Calculated properties

ordered Ba<sub>0.5</sub>Sr<sub>0.5</sub>TiO<sub>3</sub> (P4/mmm, tetragonal), P4/mmm order with 67% unlike pairs by rigid-ion Morse (force field) => configurational energy (Fm-3m ordering taken as zero) -3.006 meV atom⁻¹
intermetallic Ni<sub>2</sub>AuSn (P4/mmm, tetragonal) by DFT (r2SCAN) (remark: doubtful) => configurational energy (Fm-3m ordering taken as zero) 20.12 meV atom⁻¹